DFT results

PET-OMAD-S (machine-learned potential) predicts that In₅GaN₂As₄ (space group Cm, #8) has a cell volume per atom of 22.6 Å³/atom.
rev-vdW-DF2 predicts that Mo₂SeTe₃ (space group C2/m, #12) has a cell volume per atom of 24.2 Å³/atom.
rVV10 predicts that Mo₃WTe₈ (space group Pm, #6) has a cell volume per atom of 26.8 Å³/atom.
MACE-MPA-0+D3(BJ) (machine-learned potential) predicts that Ag₂HgSiSe₂Te₂ (space group Aem2, #39) has a cell volume per atom of 28.3 Å³/atom.
MACE-MPA-0 (machine-learned potential) gives Nb4Co3Ni3Al2 (space group Pm) a cell volume per atom of 13.4 Å³/atom.
r2SCAN predicts that Rb₃Na₆Sb₂AsO₁₂ (space group I222, #23) has a cell volume per atom of 16.5 Å³/atom.
CHGNet 0.3.0 (machine-learned potential) predicts that Pd2CoCuO4 (space group P2/m) has a cell volume per atom of 11.2 Å³/atom.
r2SCAN+SOC predicts that Nb5In2 (space group C2/m) has a cell volume per atom of 19.0 Å³/atom.